{"compound": "initially bare Si(100), with buckled dimers (p(2×2)), after adding 13.5 F per nm²", "system": "one impact of a neutral 25 eV Kr atom, incident along the normal, on a line that passes 0.72 Å from F 1.0 Å above the top and 1.81 Å from Si 0.2 Å below the top, slab at 0 K, depths below the host's highest atom, negative above it", "method": "r2SCAN molecular dynamics", "remark": "the total energy wasn't well conserved; one trajectory, not a mean", "total kinetic energy of the slab atoms after 55.9 fs [eV]": 11.11, "total kinetic energy of the slab atoms after 76.8 fs [eV]": 12.13, "total kinetic energy of the slab atoms after 235.9 fs [eV]": 6.75, "total kinetic energy of the slab atoms after 337 fs [eV]": 7.68, "total kinetic energy of the slab atoms after 421 fs [eV]": 6.74, "total kinetic energy of the slab atoms after 541 fs [eV]": 4.41}
{"compound": "β-phase Si3N4(0001), clean and reconstructed", "system": "one impact of a neutral 5 eV O atom, normal incidence, impact parameters 1.78 Å to N (0.8 Å deep) and 0.46 Å to Si (1.9 Å deep), slab at 0 K, depth measured from the topmost host atom, positive inward", "method": "r2SCAN molecular dynamics", "remark": "the total energy wasn't well conserved; one trajectory, not a mean", "total kinetic energy of the slab atoms after 54.7 fs [eV]": 1.90, "total kinetic energy of the slab atoms after 68.2 fs [eV]": 2.67, "total kinetic energy of the slab atoms after 82.1 fs [eV]": 2.78, "total kinetic energy of the slab atoms after 103.3 fs [eV]": 3.23, "total kinetic energy of the slab atoms after 165 fs [eV]": 2.62, "total kinetic energy of the slab atoms after 207.1 fs [eV]": 1.92}
{"compound": "hydroxylated m-HfO2(-111) slab, 2.3 OH nm⁻² terminal and 2.3 OH nm⁻² bridging, after exchanging 4.6 OH per nm² for F", "system": "one impact of a neutral 25 eV Ar atom, vertical incidence, aimed 0.1 Å from the highest Hf, line passing 1.88 Å from an F at z = +0.6 Å and 0.10 Å from an Hf at z = −0.4 Å (z up from the top), slab 0 K, depth below the host's top atom, negative above", "method": "r2SCAN molecular dynamics", "remark": "the total energy wasn't well conserved; one trajectory, not a mean", "total kinetic energy of the slab atoms after 39.4 fs [eV]": 12.38, "total kinetic energy of the slab atoms after 48.5 fs [eV]": 10.97, "total kinetic energy of the slab atoms after 57.4 fs [eV]": 9.90, "total kinetic energy of the slab atoms after 66.3 fs [eV]": 9.07, "total kinetic energy of the slab atoms after 108.6 fs [eV]": 4.44, "total kinetic energy of the slab atoms after 360.6 fs [eV]": 5.10}
{"compound": "Si0.5Ge0.5(100)-(2×1), with one Cl on each dimer atom", "system": "one impact of a neutral 5 eV H atom, incident along the normal, on a line that passes 0.53 Å from Cl 2.0 Å above the top and 1.22 Å from Ge at the top, slab at 0 K, depths below the host's highest atom, negative above it", "method": "r2SCAN molecular dynamics", "remark": "one trajectory, not a mean", "total kinetic energy of the slab atoms after 68.5 fs [eV]": 0.06}
{"compound": "bare Cu(111)", "system": "one impact of a neutral 35 eV Ar atom, incident along the normal, aimed at a point 0.1 Å from the middle of the widest gap between the top atoms, on a line that passes 1.36 Å from Cu at the top and 1.47 Å from Cu at the top, slab at 0 K, depths below the host's highest atom, negative above it", "method": "r2SCAN molecular dynamics", "remark": "one trajectory, not a mean", "total kinetic energy of the slab atoms after 1 fs [eV]": 0.00, "total kinetic energy of the slab atoms after 6 fs [eV]": 0.00, "total kinetic energy of the slab atoms after 11 fs [eV]": 0.00, "total kinetic energy of the slab atoms after 16.1 fs [eV]": 0.01, "total kinetic energy of the slab atoms after 21.4 fs [eV]": 0.20, "total kinetic energy of the slab atoms after 26.3 fs [eV]": 2.36}
{"compound": "bare W(100)", "system": "one impact of a neutral 25 eV He atom, incident along the normal, on a line that passes 1.63 Å from W at the top and 1.06 Å from W 1.5 Å below the top, slab at 0 K, depths below the host's highest atom, negative above it", "method": "r2SCAN molecular dynamics", "remark": "one trajectory, not a mean", "total kinetic energy of the slab atoms after 0.4 fs [eV]": 0.00, "total kinetic energy of the slab atoms after 2.3 fs [eV]": 0.00, "total kinetic energy of the slab atoms after 4.1 fs [eV]": 0.00, "total kinetic energy of the slab atoms after 6 fs [eV]": 0.00, "total kinetic energy of the slab atoms after 8 fs [eV]": 0.00, "total kinetic energy of the slab atoms after 10 fs [eV]": 0.01}
{"compound": "bare amorphous InGaZnO4", "system": "one impact of a neutral 35 eV Ar atom, incident along the normal, aimed at a point 0.1 Å from the middle of the widest gap between the top atoms, on a line that passes 1.13 Å from O 1.8 Å below the top and 1.83 Å from Zn 2.4 Å below the top, slab at 0 K, depths below the host's highest atom, negative above it", "method": "r2SCAN molecular dynamics", "remark": "one trajectory, not a mean; a learned potential made the glass", "total kinetic energy of the slab atoms after 1 fs [eV]": 0.00, "total kinetic energy of the slab atoms after 6 fs [eV]": 0.00, "total kinetic energy of the slab atoms after 11 fs [eV]": 0.04, "total kinetic energy of the slab atoms after 16.3 fs [eV]": 0.90, "total kinetic energy of the slab atoms after 22.1 fs [eV]": 5.24, "total kinetic energy of the slab atoms after 28.5 fs [eV]": 8.37}
{"compound": "α-quartz SiO2(0001) with 9.7 geminal silanols per nm² plus 2.8 HCl per nm²", "system": "one impact of a neutral 50 eV Ar atom, incident along the normal, on a line that passes 1.88 Å from Cl 2.1 Å above the top and 0.48 Å from H 0.6 Å above the top, slab at 0 K, depths below the host's highest atom, negative above it", "method": "r2SCAN molecular dynamics", "remark": "the total energy wasn't well conserved; one trajectory, not a mean", "total kinetic energy of the slab atoms after 0.8 fs [eV]": 0.00, "total kinetic energy of the slab atoms after 5 fs [eV]": 0.00, "total kinetic energy of the slab atoms after 9.2 fs [eV]": 0.00, "total kinetic energy of the slab atoms after 13.4 fs [eV]": 0.05, "total kinetic energy of the slab atoms after 17.6 fs [eV]": 0.49, "total kinetic energy of the slab atoms after 22 fs [eV]": 1.79}